Calculations on LuBi₃O₆ (space group R3) with DFT-HSE06 yield a computed smallest direct band-gap energy E_g,dir of 3.39 eV.
Calculations on ReTe₂ (space group F-43m) with DFT-HSE06 yield a computed smallest direct band-gap energy E_g,dir of 1.02 eV and a computed E_g^SOC of 0.31 eV.
Calculations on Ba₂LaTaO₆ (space group C2/m) with DFT-r2SCAN yield a computed smallest direct band-gap energy E_g,dir of 4.24 eV.
Calculations on NaCuO2 (space group Pnma) with DFT-HSE06 yield a computed smallest direct band-gap energy E_g,dir of 3.25 eV.
Calculations on ZnGaSnP₃ (space group Cc) with DFT-HSE06 yield a computed smallest direct band-gap energy E_g,dir of 1.86 eV, a volumetric mass density of 4.37 g/cm³ and a formation energy with respect to competing phases of 12 meV per atom.
With DFT-HSE06, we obtain for Ba₂YTiO₅(OH) (space group Cm) a computed smallest direct band-gap energy E_g,dir of 4.48 eV.
Calculations on NaAsTe₂ (space group Cc) with DFT-HSE06 yield a computed smallest direct band-gap energy E_g,dir of 1.40 eV.
With DFT-PBEsol, we obtain for TlPaO₄ (space group P-4m2) a computed smallest direct band-gap energy E_g,dir of 1.00 eV.